DFT results

formula, symmetry, method, formation energy [eV per atom]
Cs6CdS4, P63mc, r2SCAN+rVV10, -1.3
Al6PtY, #123, r²SCAN, -0.6
ZrHfO, #156, r²SCAN, -1.9
Cu3PtCa2Ge4, #115, r²SCAN, -0.5
Pb2VBr6, R-3, r2SCAN+U+rVV10, -1.1
GaZn2Ag3, #63, r²SCAN, 0.1
Hf6Fe5Ni, Immm, r²SCAN, -0.2
Ca2PCl, C2/c, r2SCAN+rVV10, -2.0